{"formula": "Hf3Au2Al", "sg": "Fd-3m", "case": "197Au Mössbauer spectrum", "xc": "DFT-r2SCAN", "quadrupole splitting (Au) [mm/s]": 1.55, "field gradient Vzz (Au) [×10²¹ V/m²]": 14.6, "field gradient's asymmetry (Au)": 0.00}
{"formula": "Sc2HfAuN", "sg": "P4/mmm", "case": "197Au Mössbauer spectrum", "xc": "DFT-r2SCAN", "quadrupole splitting (Au) [mm/s]": 0.18, "field gradient Vzz (Au) [×10²¹ V/m²]": 1.70, "field gradient's asymmetry (Au)": 0.00}
{"formula": "Hf2Fe3Ir", "sg": "P63/mmc", "case": "193Ir Mössbauer spectrum", "xc": "DFT-r2SCAN", "quadrupole splitting (Ir) [mm/s]": -0.41, "field gradient Vzz (Ir) [×10²¹ V/m²]": -2.69, "field gradient's asymmetry (Ir)": 0.00}
{"formula": "MgAuGa2", "sg": "Cmcm", "case": "197Au Mössbauer spectrum", "xc": "DFT-r2SCAN", "quadrupole splitting (Au) [mm/s]": -0.48, "field gradient Vzz (Au) [×10²¹ V/m²]": -4.51, "field gradient's asymmetry (Au)": 0.13}
{"formula": "LaNiIrSn2", "sg": "P4/nmm", "case": "193Ir Mössbauer spectrum", "xc": "DFT-r2SCAN", "quadrupole splitting (Ir) [mm/s]": -0.56, "field gradient Vzz (Ir) [×10²¹ V/m²]": -3.61, "field gradient's asymmetry (Ir)": 0.00}
{"formula": "AgAu3S2", "sg": "R-3m", "case": "197Au Mössbauer spectrum", "xc": "r2SCAN+rVV10", "quadrupole splitting (Au) [mm/s]": -5.02, "field gradient Vzz (Au) [×10²¹ V/m²]": -47.3, "field gradient's asymmetry (Au)": 0.04}
{"formula": "BiCdIrO6", "sg": "P-31c", "case": "193Ir Mössbauer spectrum", "xc": "DFT-r2SCAN", "quadrupole splitting (Ir) [mm/s]": 0.69, "field gradient Vzz (Ir) [×10²¹ V/m²]": 4.47, "field gradient's asymmetry (Ir)": 0.00}
{"formula": "Zr3Ir2", "sg": "P-3m1", "case": "193Ir Mössbauer spectrum", "xc": "DFT-r2SCAN", "quadrupole splitting (Ir) [mm/s]": 0.20, "field gradient Vzz (Ir) [×10²¹ V/m²]": 1.27, "field gradient's asymmetry (Ir)": 0.00}
{"formula": "La2IrPd3Ga4", "sg": "P-4m2", "case": "193Ir Mössbauer spectrum", "xc": "DFT-r2SCAN", "quadrupole splitting (Ir) [mm/s]": 0.80, "field gradient Vzz (Ir) [×10²¹ V/m²]": 5.17, "field gradient's asymmetry (Ir)": 0.00}
{"formula": "CsRbAuF6", "sg": "Cm", "case": "197Au Mössbauer spectrum", "xc": "DFT-r2SCAN", "quadrupole splitting (Au) [mm/s]": -2.76, "field gradient Vzz (Au) [×10²¹ V/m²]": -26.0, "field gradient's asymmetry (Au)": 0.07}
{"formula": "Sr2Pt3AuZn4", "sg": "P-4m2", "case": "197Au Mössbauer spectrum", "xc": "DFT-r2SCAN", "quadrupole splitting (Au) [mm/s]": 2.63, "field gradient Vzz (Au) [×10²¹ V/m²]": 24.8, "field gradient's asymmetry (Au)": 0.00}
{"formula": "ZrRhAu2", "sg": "I4/mmm", "case": "197Au Mössbauer spectrum", "xc": "DFT-r2SCAN", "quadrupole splitting (Au) [mm/s]": -0.74, "field gradient Vzz (Au) [×10²¹ V/m²]": -6.98, "field gradient's asymmetry (Au)": 0.00}
{"formula": "La4AuSe2S", "sg": "P2/m", "case": "197Au Mössbauer spectrum", "xc": "r2SCAN+rVV10", "quadrupole splitting (Au) [mm/s]": -2.69, "field gradient Vzz (Au) [×10²¹ V/m²]": -23.4, "field gradient's asymmetry (Au)": 0.72}
{"formula": "HfIrAl", "sg": "Pnma", "case": "193Ir Mössbauer spectrum", "xc": "DFT-r2SCAN", "quadrupole splitting (Ir) [mm/s]": 5.13, "field gradient Vzz (Ir) [×10²¹ V/m²]": 28.9, "field gradient's asymmetry (Ir)": 0.99}
{"formula": "CaIr6Al12", "sg": "R-3m", "case": "193Ir Mössbauer spectrum", "xc": "DFT-r2SCAN", "quadrupole splitting (Ir) [mm/s]": 1.51, "field gradient Vzz (Ir) [×10²¹ V/m²]": 8.49, "field gradient's asymmetry (Ir)": 0.99}
{"formula": "SrTiNbIr2", "sg": "I-4m2", "case": "193Ir Mössbauer spectrum", "xc": "DFT-r2SCAN", "quadrupole splitting (Ir) [mm/s]": -3.98, "field gradient Vzz (Ir) [×10²¹ V/m²]": -25.7, "field gradient's asymmetry (Ir)": 0.16}